| Formula | Space group | System | Theory | Remark | Result |
|---|---|---|---|---|---|
| Bi1 Mg1 Rb1 | P4/nmm | -1.5% (110) biaxial strain | GGA-PBEsol | without LO-TO splitting | highest phonon wavenumber at q = 0 (without LO–TO splitting) 246 cm-1 |
| Cu2 K2 S4 Th1 | C2/m | +0.5% (100) biaxial strain | r²SCAN | without LO-TO splitting | highest phonon wavenumber at q = 0 (without LO–TO splitting) 310 cm-1 |
| KLaTi2O6 | Imm2 | - | GGA-PBEsol | - | mean atomic volume 12 Å3/atom |
| Ag1 Cu1 O10 Se4 | P-1 | - | r2SCAN+D3(BJ) | - | hole effective mass (harmonic mean over directions) 2.591 m₀; highest spin magnetic moment among all atomic sites 0.610 μ_B; AgSe2O5–CuSe2O5 mixing energy (C2/c endmembers as reference) 0.995 meV per atom |
| C4 Si3 Ti1 | P3m1 | - | GGA-PBEsol | - | bulk elastic modulus 204 GPa |
| Ba1 Br6 Cs1 K1 Mn1 | P3m1 | - | MACE-MPA-0 (machine-learned potential) | - | maximum zone-centre phonon frequency ω_max of the modelled cell 168.1 cm-1 |
| I6 Pb2 V1 | C2/m | - | HSE | - | highest spin magnetic moment among all atomic sites 2.833 μ_B |
| S5 Sn4 Te1 | Cm | - | rVV10 | - | ρ 4.876 g/cc; mean nearest-neighbor separation 2.720 Å; unit-cell edge length a 19.98 Å; b-axis lattice constant 4.005 Å; cell parameter along the c axis 6.908 Å; interaxial angle β in the conventional cell 110.0 ° |
| ZnZr | P4/nmm | - | vdW-DF-cx | - | calculated VBM–CBM gap 0.0 eV |
| Cd2 Se3 Te1 Zn2 | Cm | - | DFT-LDA | - | hole effective mass (harmonic mean over directions) 0.133 m₀ |
| Nb2PbC | P63/mmc | on the lattice of Nb2GaC | PBEsol+DMFT | - | maximum PM-phase persistent d-shell moment 0.081 μ_B; largest instantaneous d-electron local moment 1.696 μ_B; mass enhancement m*/m 1.067 |
| Mo1 Ta7 | P4/mmm | - | optB88-vdW | - | mean atomic volume 18 Å3/atom |
| CaMg3H4P4 | P2 | - | GGA-PBEsol | - | hole effective mass (harmonic mean over directions) 0.430 m₀; arithmetic mean of the Voigt and Reuss shear moduli 13.88 GPa; E_VRH 35.08 GPa; Poisson's ratio νH in the Hill approximation 0.263; isotropic aggregate VP 4.712 km/s |
| Cd1 Hg1 S1 Te3 Zn2 | Amm2 | - | HSE | - | heat of formation -0.5 eV/atom |
| Ag1 Al1 Sc1 Zn1 | F-43m | - | HSE | - | calculated VBM–CBM gap 0.0 eV |
| Ba1 Bi2 Mn2 | I4/mmm | at 2 gigapascals | r2SCAN+rVV10 | - | magnetic moment 0.0 μ_B/atom |
| Ge7 Si1 | P-4m2 | -3% [110] uniaxial strain | HSE | - | mean atomic volume 22 Å3/atom |
| Au1 Sc1 Se2 | P-3m1 | - | HSE | - | calculated VBM–CBM gap 1.0 eV |
| AgPdO2 | Pmmm | - | DFT-LDA | - | electronic DOS in a window of about ±0.2 eV centered on the Fermi energy 0.412 states/eV per atom; average electron speed at the Fermi level 3.363 10⁵ m/s |
| Sr2Ag2MgO2Se2 | I4/mmm | - | r²SCAN | - | hole effective mass (harmonic mean over directions) 0.513 m₀ |
| In1 La2 N5 Sc2 | R3m | in the unit cell of Y2Sc2InN5 | r²SCAN | - | mean nearest-neighbor separation 2.306 Å; mean distance between the lanthanum site and the 6 closest atoms 2.474 Å |
| MnTaGaC | P-3m1 | - | SCAN | - | magnetic moment 0.6 μ_B/atom |
| Ti3MoGa2 | P2/m | - | BEEF-vdW | - | electronic DOS in a window of about ±0.4 eV centered on the Fermi energy 0.617 states/eV per atom |
| Cu2 Mn1 S2 Se2 Ti1 | Fmm2 | - | HSE | not the ground state | mean atomic volume 21 Å3/atom |